formula & space group & case & method & remark & result \\
\hline
orthorhombic Ba$_2$In$_2$O$_5$ & No. 46 & n-type carriers & HSE06 + spin-orbit coupling & - & thermoelectric power at 900 K and a carrier density of 1e+18 cm⁻³ -477 uV/K; thermoelectric power at 900 K and a carrier density of 1e+19 cm⁻³ -282 uV/K; thermoelectric power at 900 K and a carrier density of 1e+20 cm⁻³ -114 uV/K \\
monoclinic RbNaTiO$_3$ & No. 15 & n-type carriers & HSE06 + spin-orbit coupling & - & thermoelectric power at 600 K and a carrier density of 1e+18 cm⁻³ -694 uV/K; thermoelectric power at 600 K and a carrier density of 1e+19 cm⁻³ -496 uV/K; thermoelectric power at 600 K and a carrier density of 1e+20 cm⁻³ -302 uV/K; thermoelectric power at 600 K and a carrier density of 1e+21 cm⁻³ -128 uV/K \\
monoclinic CaSnV$_2$O$_8$ & No. 12 & - & r²SCAN & - & frequency of the highest polar LO mode 1016 1/cm \\
trigonal WSeS & No. 164 & for T = 300 K & r2SCAN+rVV10 & - & κ$_L$,a 110 W/(m·K); κ$_L$,b 110 W/(m·K); κ$_L$ along c 1.1 W/(m·K) \\
delafossite CoPdO2 & R-3m & at 300 K & r2SCAN+U & - & median free path ℓ of the phonons that carry heat 160 nm; median speed of heat-carrying phonons 3.8 km/s; τ$_{median}$ of heat-conducting phonons 36 ps \\
orthorhombic TlCdCl$_3$ & No. 62 & - & r2SCAN+rVV10 & - & one-dimensional rms displacement of Tl atoms at 298 K 0.168 Å; one-dimensional rms displacement of Cd atoms at 298 K 0.135 Å; one-dimensional rms displacement of Cl atoms at 298 K 0.140 Å \\
tetragonal SrAu$_3$Ge & No. 129 & - & r²SCAN & - & one-dimensional rms displacement of Sr atoms at 298 K 0.120 Å; one-dimensional rms displacement of Au atoms at 298 K 0.171 Å; one-dimensional rms displacement of Ge atoms at 298 K 0.105 Å \\
monoclinic InSbSe$_4$ & No. 10 & - & r2SCAN + spin-orbit coupling & The undoped crystal's own electrons and holes change the coefficient by 10 μV/K or more up to 10²⁰ per cm³ at 300 K, up to 10²¹ at 600 K and up to 10²¹ at 900 K, and the second set's often at heavier doping and lower temperature too. Those values, of which some even have their sign reversed, hang on the overlap, and on giving electrons and holes the same relaxation time. r2SCAN can close a real gap. HSE06 gives these bands a gap of 0.11 eV & equilibrium electron-hole pair density of the undoped crystal at room temperature 1.4e+20 cm^-3; equilibrium electron-hole pair density of the undoped crystal at 600 K 1.9e+20 cm^-3; equilibrium electron-hole pair density of the undoped crystal at 900 K 2.8e+20 cm^-3 \\